DFT (PBE) gives the (001) surface of orthorhombic PtSi [Pnma] (9.0 Å film) an average DOS within approximately ±0.2 eV of the Fermi level of 0.397 states/eV per atom.

DFT-LDA gives the (11-20) ZrTiN<sub>2</sub> surface [#187] (7.6 Å film) an electron work function of 3.75 eV.

DFT (PBEsol) predicts that Ba6SnSiO10 [I-42m] has a largest normal-mode wavenumber at the simulation cell's Brillouin-zone center of 836.7 cm-1.

DFT (PBE) predicts that Hf<sub>4</sub>Ni<sub>4</sub>AlSn [#83] has a volume of 16.5 Å³/atom.